When hydrolytic Si–O bond cleavage in the zirconium silicate cluster SiF₃-OZr(OH)₃ with aqueous H₃O⁺ as the acid (with 3 extra explicit water molecules and 1 M etchant, via an associative route) is calculated with ωB97M-V/C-PCM//B3LYP-D4 (remark: this method missed its lab check; includes the metal's uptake of water; the metal may hold too few waters; forms with a further bridge, which can be much lower, were left out), the Gibbs energy of the product complex relative to the separated reactants (25 °C) is -36.5 kJ/mol.

We ran ωB97M-V/C-PCM//B3LYP-D4 on reaction of aqueous HF with the B(NH₂)(OH)–NHB(NH₂)₂ cluster (BN model) breaking the B–N bond (with 3 extra explicit water molecules and 1 M etchant, via an associative route) (remark: this method missed its lab check) and found that its Gibbs energy of the product complex relative to the separated reactants (25 °C) is -50.6 kJ/mol.

When aqueous-phase scission of the indium–nitrogen bond in In(OH)F(H₂O)-NHIn(OH)₂(H₂O) (a molecular model for InN) by the HF₂⁻ ion (explicit solvation by 3 further H2O, 1 mol dm⁻³ etchant, mechanism in which the metal first coordinates the new ligand) is calculated with ωB97M-V/C-PCM//B3LYP-D4 (remark: this method missed its lab check; includes the metal's uptake of water; the metal may hold too few waters; forms with a further bridge, which can be much lower, were left out), the Gibbs energy of the product complex relative to the separated reactants (25 °C) is -101.1 kJ/mol.

When the aqueous cleavage of the Si-O bond of Si-OH at a corner of the cage Si4O6, whose other corners bear H (a cluster model of SiO2) by OH⁻ (with 3 extra explicit water molecules and 1 M etchant, via an associative route) is calculated with PBE0-D3(BJ)/SMD//B3LYP-D4 (remark: this method missed its lab check), the Gibbs energy of the product complex relative to the separated reactants (25 °C) is -34.8 kJ/mol.

We ran r2SCAN-D4/SMD//B3LYP-D4 on the aqueous cleavage of the Si-Si bond of Si(SiH3)2(OH)-SiH3 (a cluster model of silicon) by OH⁻ (6 further explicit waters, etchant at 1 mol/L, associative path) (remark: this method missed its lab check) and found that its Gibbs energy of the product complex relative to the separated reactants (25 °C) is -89.1 kJ/mol.

When the aqueous cleavage of the Si-O bond of Si(OH)2F-OSi(OH)3 (a cluster model of SiO2) by H3PO4 (6 further explicit waters, etchant at 1 mol/L, associative path) is calculated with LC-ωPBE-D3(BJ)/SMD//B3LYP-D4 (remark: this method missed its lab check), the Gibbs energy of the product complex relative to the separated reactants (25 °C) is 14.3 kJ/mol.

We ran PBE0-D3(BJ)/SMD//B3LYP-D4 on the aqueous cleavage of the Si-B bond of SiF3-BH3⁻ (a cluster model of boron-doped silicon) by F⁻ (with 3 extra explicit water molecules and 1 M etchant, via an associative route) (remark: this method missed its lab check; continuum solvation is poor at so high a charge) and found that its Gibbs energy of the product complex relative to the separated reactants (25 °C) is -52.0 kJ/mol.

We ran ωB97M-V/SMD//B3LYP-D4 on wet-chemical oxidation of the Ge-Ge bond in the germanium model cluster GeH(OH)₂-GeH₃ by aqueous H₂O₂ containing HF (microsolvated by 3 additional waters, 1 M etchant with its components preassociated, oxidation via a stepwise route) (remark: this method missed its lab check) and found that its Gibbs energy of the product complex relative to the separated reactants (25 °C) is -363.4 kJ/mol.

We ran ωB97M-V/SMD//B3LYP-D4 on the aqueous reaction Si(OH)₃-OH + H₃PO₄ (Si-O bond cleavage) (with 2 extra explicit water molecules and 1 M etchant, via an associative route) (remark: this method missed its lab check) and found that its Gibbs energy of the product complex relative to the separated reactants (25 °C) is 8.6 kJ/mol.